DFT results

r2SCAN predicts that amorphous Fe61Y21Si18 (remark: a learned potential made the glass) has a harmonic specific heat at 100 K of 0.245 kJ/(kg K), a harmonic specific heat at 150 K of 0.323 kJ/(kg K), a harmonic specific heat at 200 K of 0.363 kJ/(kg K), a harmonic specific heat at 250 K of 0.385 kJ/(kg K), a harmonic specific heat at 300 K of 0.399 kJ/(kg K) and a harmonic specific heat at 400 K of 0.413 kJ/(kg K).
r2SCAN+rVV10 predicts that AlOxNy glass (N/(N+O) = 0.43) (remark: a learned potential made the glass) has a harmonic specific heat at 100 K of 0.198 kJ/(kg K), a harmonic specific heat at 150 K of 0.371 kJ/(kg K), a harmonic specific heat at 200 K of 0.530 kJ/(kg K), a harmonic specific heat at 250 K of 0.664 kJ/(kg K), a harmonic specific heat at 300 K of 0.770 kJ/(kg K) and a harmonic specific heat at 400 K of 0.918 kJ/(kg K).
r2SCAN+rVV10 predicts that amorphous Bi58Pb42 oxide (remark: a learned potential made the glass) has a harmonic specific heat at 500 K of 0.235 kJ/(kg K) and a harmonic specific heat at 600 K of 0.239 kJ/(kg K).
r2SCAN+rVV10 gives In0.46Sn0.31Si0.17Ge0.06O1.77 glass (remark: a learned potential made the glass) a harmonic specific heat at 100 K of 0.172 kJ/(kg K), a harmonic specific heat at 150 K of 0.252 kJ/(kg K), a harmonic specific heat at 200 K of 0.315 kJ/(kg K), a harmonic specific heat at 250 K of 0.363 kJ/(kg K), a harmonic specific heat at 300 K of 0.400 kJ/(kg K) and a harmonic specific heat at 400 K of 0.448 kJ/(kg K).
r2SCAN+rVV10 gives amorphous Zr54Ta27Ti19 oxide (remark: a learned potential made the glass) a harmonic specific heat at 100 K of 0.162 kJ/(kg K), a harmonic specific heat at 150 K of 0.252 kJ/(kg K), a harmonic specific heat at 200 K of 0.322 kJ/(kg K), a harmonic specific heat at 250 K of 0.375 kJ/(kg K), a harmonic specific heat at 300 K of 0.413 kJ/(kg K) and a harmonic specific heat at 400 K of 0.463 kJ/(kg K).
r2SCAN+rVV10 predicts that La0.31Te0.69O1.845 glass (remark: a learned potential made the glass) has a harmonic specific heat at 100 K of 0.186 kJ/(kg K), a harmonic specific heat at 150 K of 0.250 kJ/(kg K), a harmonic specific heat at 200 K of 0.296 kJ/(kg K), a harmonic specific heat at 250 K of 0.329 kJ/(kg K), a harmonic specific heat at 300 K of 0.353 kJ/(kg K) and a harmonic specific heat at 400 K of 0.385 kJ/(kg K).
r2SCAN+rVV10 gives As7Sb9Se84 glass (remark: a learned potential made the glass) a harmonic specific heat at 100 K of 0.222 kJ/(kg K), a harmonic specific heat at 150 K of 0.258 kJ/(kg K), a harmonic specific heat at 200 K of 0.275 kJ/(kg K), a harmonic specific heat at 250 K of 0.284 kJ/(kg K), a harmonic specific heat at 300 K of 0.289 kJ/(kg K) and a harmonic specific heat at 400 K of 0.295 kJ/(kg K).
r2SCAN gives amorphous W60Zr24B16 (remark: a learned potential made the glass) a harmonic specific heat at 500 K of 0.178 kJ/(kg K) and a harmonic specific heat at 600 K of 0.181 kJ/(kg K).
r2SCAN+rVV10 predicts that amorphous Ta48Ti27La25 oxide (remark: a learned potential made the glass) has a harmonic specific heat at 100 K of 0.152 kJ/(kg K), a harmonic specific heat at 150 K of 0.222 kJ/(kg K), a harmonic specific heat at 200 K of 0.277 kJ/(kg K), a harmonic specific heat at 250 K of 0.317 kJ/(kg K), a harmonic specific heat at 300 K of 0.347 kJ/(kg K) and a harmonic specific heat at 400 K of 0.387 kJ/(kg K).
r2SCAN+rVV10 gives Ba0.34Zr0.08Te0.58O1.66 glass (remark: a learned potential made the glass) a harmonic specific heat at 500 K of 0.392 kJ/(kg K) and a harmonic specific heat at 600 K of 0.402 kJ/(kg K).
r2SCAN+rVV10 gives Si glass (mass density 2.332 g cm⁻³) (remark: a learned potential made the glass) a harmonic specific heat at 500 K of 0.819 kJ/(kg K) and a harmonic specific heat at 600 K of 0.839 kJ/(kg K).
r2SCAN+rVV10 gives amorphous Hf51Al34La15 oxide (remark: a learned potential made the glass) a harmonic specific heat at 500 K of 0.406 kJ/(kg K) and a harmonic specific heat at 600 K of 0.421 kJ/(kg K).